First-principles data

RbMoO2F3 [Imma, #74] by r2SCAN meta-GGA -> average volume per atom 17 Å^3/atom
Hf-Pt compound Hf2Pt3 [Cmcm, #63] by r2SCAN meta-GGA -> average volume per atom 18 Å^3/atom
Cu5Zn4Al [P4/mmm] by r2SCAN meta-GGA -> average volume per atom 13 Å^3/atom
zirconium manganese carbide (ZrMnC) [P-62m, #189] by r2SCAN meta-GGA -> average volume per atom 12 Å^3/atom
Y-Pt-Zn compound Y5PtZn4 [P4/mmm, #123] by r2SCAN meta-GGA -> average volume per atom 22 Å^3/atom
Y2Fe3Ni [R-3m] by r2SCAN meta-GGA -> average volume per atom 16 Å^3/atom
lithium strontium copper nitride (Li2SrCu2N2) [I41/amd, #141] by r2SCAN meta-GGA -> average volume per atom 13 Å^3/atom
Sc-Ir-Cu compound Sc4Ir2Cu3 [P-3m1, #164] by r2SCAN meta-GGA -> average volume per atom 16 Å^3/atom